Computed values

r2SCAN, from the optical spectrum gives AlN7Zr8 in P63/mmc, No. 194 a plasma energy of the free electrons of 3.53 eV. r2SCAN+rVV10, from the optical spectrum gives AgLiMgPdSb2 in Pmm2, No. 25 a plasma energy of the free electrons of 5.54 eV. r2SCAN, from the optical spectrum predicts that CaO6Sc4 in Cmcm, No. 63 has a plasma energy of the free electrons of 2.92 eV. r2SCAN, from the optical spectrum predicts that PtAuAl4 in P4/mmm has a plasma energy of the free electrons of 7.75 eV. r2SCAN+rVV10, from the optical spectrum gives Cu5K3Se5 in Cmcm, No. 63 a plasma energy of the free electrons of 3.02 eV. r2SCAN, from the optical spectrum gives SbSr8Ti in P4/nmm, No. 129 (wavelength: 555, thickness: 10) a plasma energy of the free electrons of 2.34 eV. r2SCAN, from the optical spectrum predicts that AgAl4Ga in Cmcm, No. 63 has a plasma energy of the free electrons of 7.22 eV. r2SCAN, from the optical spectrum gives Y4P2S in R-3m a plasma energy of the free electrons of 2.76 eV.